Simulation summary

crystal  case  method  remark  shortest Ge-N distance from the solute [Å]  shortest Ge-Ru distance from the solute [Å]  Bader charge of the Ge solute [e]  Voronoi volume of the Ge solute [Å³]
Ge at the coincidence interface of Ru(0001) with N-terminated TiN(111)  most stable site, one solute atom per 1.01 nm², matched at 16:13 surface cells, rotated by 13.9°, TiN strained by 0.3% and 0.3%  r²SCAN  an idealized interface, with no sites tried inside the TiN  1.95  2.63  0.58  13.1